{"formula": "Sc4Al2O(001) surface", "sg": "I4/mmm", "xc": "r²SCAN+rVV10", "WF [eV]": 3.50}
{"formula": "ordered LiTa0.25Nb0.75O3", "sg": "R3", "case": "Ti-for-Nb substitution (Ti_Nb)", "xc": "r²SCAN, against HSE06's band edges", "position of the defect's donor level below E_CBM [eV]": 3.80, "acceptor charge transition level referenced to the VBM [eV]": 1.23, "trap depth of the deepest defect level, relative to the nearest band edge [eV]": 1.23, "defect-related photoluminescence (PL) peak energy [eV]": 2.72, "classical carrier capture barrier ΔE_b [eV]": 1.46}
{"formula": "Sr2Zn2As3", "sg": "C2/m", "case": "(10-1) surface", "xc": "r²SCAN+rVV10", "remark": "about 0.5 eV more on a face of like energy", "CBM depth below vacuum (semi-local functional) [eV]": 2.86, "semilocal ionisation potential IP = E_vac − E_V [eV]": 3.21}
{"formula": "lithium aluminum disulfide", "sg": "I-42d", "xc": "r²SCAN", "magnetic moment per atom [μ_B/atom]": 0.00}
{"formula": "ordered Mg0.75Zn0.25S", "sg": "P-43m", "xc": "the study of doping limits (r²SCAN+rVV10, against HSE06's band edges)", "depth of the n-type pinning level below the bottom of the conduction band [eV]": 0.04, "p-type pinning energy relative to the VBM [eV]": 0.37, "larger of the n-type and p-type doping limits [eV]": 0.37}
{"formula": "MgCuAg2(100) surface", "sg": "I4/mmm", "xc": "r²SCAN", "specific surface energy [J/m²]": 1.10}
{"formula": "NiIrCl6", "sg": "C2", "xc": "r²SCAN+rVV10", "E_f [eV atom⁻¹]": -0.86}
{"formula": "Nd2Si2O7", "sg": "P21/c", "case": "(10-1) surface", "xc": "r²SCAN", "ΔE_ads of H2O [eV]": -1.12}
{"formula": "hexagonal cadmium sulfide", "case": "H interstitial defect (H_i)", "xc": "the study of a defect in DD-RSH-CAM (with r²SCAN+rVV10's lattice and size correction)", "defect acceptor level above the VBM (DD-RSH-CAM) [eV]": 2.55, "deepest defect level from the nearest band edge (DD-RSH-CAM) [eV]": 0.27, "interstitial H donor level below the CBM (DD-RSH-CAM) [eV]": 0.27, "E_f(H_i⁺) at the VBM (DD-RSH-CAM, relative to H2 gas) [eV]": -0.21}
{"formula": "AgCuGeTe3", "sg": "P21/m", "xc": "r²SCAN+rVV10", "magnetic moment per atom [μ_B/atom]": 0.00}
{"formula": "Ca4Hf4O11", "sg": "Pm", "case": "neutral missing Hf atom (V_Hf), in the hafnium-rich limit", "xc": "r²SCAN", "ΔE_f [eV]": 3.51}
{"formula": "LiYb2Cl5(11-1) surface", "sg": "C2/c", "xc": "r²SCAN+rVV10", "specific surface energy [J/m²]": 0.51}
{"formula": "HgCd4Ga2Se8", "sg": "I-4m2", "xc": "a fit to the RPA's screening (on r²SCAN's bands)", "inverse screening radius [Å⁻¹]": 1.19}
{"formula": "MnGa7Ta8F48", "sg": "P1", "xc": "PBE0", "computed band-gap energy [eV]": 2.67}
{"formula": "Ag2S", "sg": "Cmcm", "xc": "the study of doping limits (r²SCAN, against HSE06's band edges)", "p-type pinning energy relative to the VBM [eV]": 0.25}
{"formula": "lanthanum dysprosium oxide(121) surface", "sg": "Pnma", "xc": "r²SCAN", "specific surface energy [J/m²]": 1.14}
{"formula": "Sr2PdCu", "sg": "P63/mmc", "case": "(0001) surface, slab: large", "xc": "RPBE", "ΔE_H (RPBE) [eV]": -0.35, "ΔE_S (RPBE) [eV]": -2.497, "difference in energy of adsorption (H minus S) at the GGA-RPBE level [eV]": 2.15}
{"formula": "ZnSnAsP", "sg": "I212121", "xc": "evGW0 from r²SCAN", "minimum direct band gap (evGW0) [eV]": 1.21}
{"formula": "Zr2CuAs", "sg": "P21/m", "xc": "r²SCAN", "B_0 [GPa]": 142}
{"formula": "MnCo10B3", "sg": "Fm-3m", "case": "double counting: fixed, kelvin: 600", "xc": "r²SCAN+DMFT at 600 K with a fixed double counting, paramagnetic", "DMFT bandgap E_g in the PM phase [eV]": 0.0, "largest long-lived local moment along one axis in paramagnetic DMFT [Bohr magnetons]": 3.21, "largest equal-time local moment ⟨m_z²⟩^(1/2) from dynamical mean-field theory (DMFT) [Bohr magnetons]": 3.47}
{"formula": "K2W2O7", "sg": "P21/c", "xc": "r²SCAN", "electron polaron level depth (E_CBM − ε_pol) [eV]": 1.38, "energy gain on self-trapping of an excess electron [eV]": 0.43}
{"formula": "Y2Co3Si", "sg": "R-3m", "xc": "PBEsol", "modulus of rigidity (G) [GPa]": 54, "Young's modulus E [GPa]": 143}
{"formula": "germanium diselenide", "sg": "Fdd2", "xc": "r²SCAN+rVV10", "particle elongation (Gibbs–Wulff construction)": 1.35}
{"formula": "Sc10In3Sb3", "sg": "P-62m", "xc": "r²SCAN", "remark": "the magnetic order is undecided", "largest atom-resolved magnetic moment [Bohr magnetons]": 0.15, "μ_0M [T]": 0.04, "absolute spin polarisation at the Fermi level [%]": 12}
{"formula": "MgHg2Se3", "sg": "Imm2", "xc": "r²SCAN", "modulus of rigidity (G) [GPa]": 15, "Young's modulus E [GPa]": 40}
{"formula": "In3AsP2", "sg": "Cc", "xc": "HSE06 with spin-orbit coupling", "bandgap calculated using HSE06 with SOC [eV]": 1.01, "split-off energy Δ_0 at the valence-band maximum in HSE06 [eV]": 0.215, "HSE06 spin splitting at the valence band maximum [meV]": 0.000, "HSE06 linear spin-splitting constant α_VBM [eV Å]": 0.02, "Rashba character of the spin texture around the valence band maximum in HSE06 [%]": 0.00, "HSE06 spin splitting at the conduction band minimum [meV]": 0.000}
{"formula": "TlIn5S6", "sg": "P21/m", "xc": "r²SCAN", "calculated density [g/cm^3]": 5.23, "signed distance to the hull of all other phases (positive above) [meV per atom]": -6, "cohesive energy [eV atom⁻¹]": 3.36}
{"formula": "ScMg2(021) surface", "sg": "Cmcm", "xc": "r²SCAN", "specific surface energy [J/m²]": 0.97}
{"formula": "CePdCuSi2", "sg": "I-4m2", "xc": "r²SCAN", "E_f [eV atom⁻¹]": -0.78}
{"formula": "Zn2GaO2N", "sg": "Cmc21", "xc": "HSE06", "computed minimum vertical gap between the valence and conduction bands [eV]": 2.67}
{"formula": "Gd2GaSn(110) surface", "sg": "Amm2", "xc": "r²SCAN", "specific surface energy [J/m²]": 1.02}
{"formula": "ordered Mg0.75Cd0.25S", "sg": "I-42m", "xc": "HSE06", "computed band-gap energy [eV]": 3.86}